Calculated properties

Formula	Case	Method	Remark	Result
β-Si3N4(0001) with 6.0 OH and 6.0 NH per nm²	reaction O-[C4H12NSi]* + MoO2Cl2 → O-MoOCl2(O[C4H12NSi])* at a full inhibitor layer of bis(dimethylamino)dimethylsilane (bound by SiMe2(NMe2)2 + H* → SiC4H12N* + C2H7N; 2.0 per nm²), 1.50 nm² cell, gas at 10 Pa	transition-state theory on r2SCAN+rVV10	not checked against measurements; from a constrained structure, not a true saddle; the slab has a lower form; with estimated vibrations	log10(r_net / s⁻¹) per site at 250 °C, competing reactions neglected -18.8; log10(r_net / s⁻¹) per site at 400 °C, competing reactions neglected -15.0; log10(r_net / s⁻¹) per site at 550 °C, competing reactions neglected -12.6
O-precovered Ru(0001) (θ = 0.25 ML, hcp hollows, 2×2 structure)	reaction Hf(NMe2)4 → Hf(NMe2)3* + NMe2* (Hf(NMe2)4 = tetrakis(dimethylamido)hafnium), 1.01 nm² cell, gas at 10 Pa	transition-state theory on r2SCAN+rVV10	this method missed its lab check on sticking probabilities; crowded by its periodic images; the product can fall back, so it assumes a further step that takes 1 s; the saddle may be that of another motion	log10(r_net / s⁻¹) per site at 150 °C, competing reactions neglected -1.6; log10(r_net / s⁻¹) per site at 250 °C, competing reactions neglected -1.1; log10(r_net / s⁻¹) per site at 350 °C, competing reactions neglected -0.7; log10(r_net / s⁻¹) per site at 450 °C, competing reactions neglected -0.5
m-ZrO2(-111) hydroxylated with 4.5 bridging OH nm⁻²	reaction MoCl5 → MoCl4* + Cl* at a full inhibitor layer of butanethiol (bound by BuSH + OH* → C4H9S* + H2O; 3.0 per nm²), less one molecule per cell,, 1.33 nm² cell, gas at 10 Pa	transition-state theory on rev-vdW-DF2//r2SCAN+rVV10	not checked against measurements; from a constrained structure, not a true saddle; the product can fall back, so it assumes a further step that takes 1 s; the true top may be higher; with estimated vibrations	log10(r_net / s⁻¹) per site at 250 °C, competing reactions neglected -1.8; log10(r_net / s⁻¹) per site at 400 °C, competing reactions neglected -1.5; log10(r_net / s⁻¹) per site at 550 °C, competing reactions neglected -3.1
clean TiN(100) surface	reaction MoCl5 → MoCl4* + Cl* at a full inhibitor layer of aniline (bound by aniline → C6H6N* + ½ H2; 4.5 per nm²), less one molecule per cell,, 1.78 nm² cell, gas at 10 Pa	transition-state theory on r2SCAN+rVV10	not checked against measurements; from a constrained structure, not a true saddle; the adsorbed precursor is ionized, so this holds only at about one per cell; the top may be a constrained point on the way into the layer; with estimated vibrations	log10(r_net / s⁻¹) per site at 250 °C, competing reactions neglected 4.1; log10(r_net / s⁻¹) per site at 400 °C, competing reactions neglected 4.1; log10(r_net / s⁻¹) per site at 550 °C, competing reactions neglected 4.0
amorphous HfO2 surface bearing 6.7 OH groups per nm²	reaction O-H* + HfI4 → O-HfI3* + HI at a full inhibitor layer of butylphosphonic acid (bound by BuPO3H2 + OH* → PC4H10O3* + H2O; 3.3 per nm²), 1.19 nm² cell, gas at 10 Pa	transition-state theory on optB88-vdW//r2SCAN+rVV10	not checked against measurements; from a constrained structure, not a true saddle; one patch of a glass that a learned potential made; the true top may be higher; with estimated vibrations	log10(r_net / s⁻¹) per site at 150 °C, competing reactions neglected -8.7; log10(r_net / s⁻¹) per site at 250 °C, competing reactions neglected -7.4; log10(r_net / s⁻¹) per site at 350 °C, competing reactions neglected -6.5
methylated amorphous SiO2 with 2.8 Si-CH3/nm² and 1.4 OH/nm² (model of SiOCH)	reaction [C4H12NSi]* + Ru(acac)2(CO)2 → [C4H12NSi]Ru(acac)2(CO)* + CO (Ru(acac)2(CO)2 = bis(acetylacetonato)dicarbonylruthenium) at a full inhibitor layer of bis(dimethylamino)dimethylsilane (bound by SiMe2(NMe2)2 + H* → SiC4H12N* + C2H7N; 0.7 per nm²), 1.45 nm² cell, gas at 10 Pa	transition-state theory on HSE06-D3(BJ)//r2SCAN+rVV10	not checked against measurements; one patch of a glass that a learned potential made; the slab may have a lower form; with estimated vibrations	log10(r_net / s⁻¹) per site at 150 °C, competing reactions neglected -21.0; log10(r_net / s⁻¹) per site at 250 °C, competing reactions neglected -17.6; log10(r_net / s⁻¹) per site at 350 °C, competing reactions neglected -15.3
pristine Cu(111)	reaction [C4H9S]* + HfCl4 → Cl* + [C4H9S]HfCl3 at a full inhibitor layer of butanethiol (bound by BuSH → C4H9S* + ½ H2; 6.1 per nm²), less one molecule per cell,, 1.48 nm² cell, gas at 10 Pa	transition-state theory on optB88-vdW//r2SCAN+rVV10	not checked against measurements; from a constrained structure, not a true saddle; the products lie above the transition state; the separated products may be too high; the top may be a constrained point on the way into the layer; with estimated vibrations	log10(r_net / s⁻¹) per site at 150 °C, competing reactions neglected -5.8; log10(r_net / s⁻¹) per site at 250 °C, competing reactions neglected -4.8; log10(r_net / s⁻¹) per site at 350 °C, competing reactions neglected -4.1
pristine W(110)	reaction [C4H10O3P]H* + MoCl5 → [C4H10O3P]MoCl4* + HCl at a full inhibitor layer of butylphosphonic acid (bound by BuPO3H2 → PC4H10O3* + ½ H2; 5.4 per nm²), 1.48 nm² cell, gas at 10 Pa	transition-state theory on rev-vdW-DF2//r2SCAN+rVV10	not checked against measurements; each molecule is taken to wait as the bound ion; from a constrained structure, not a true saddle; the adsorbed precursor is ionized, so this holds only at about one per cell; with estimated vibrations	log10(r_net / s⁻¹) per site at 250 °C, competing reactions neglected -15.1; log10(r_net / s⁻¹) per site at 400 °C, competing reactions neglected -10.2; log10(r_net / s⁻¹) per site at 550 °C, competing reactions neglected -8.6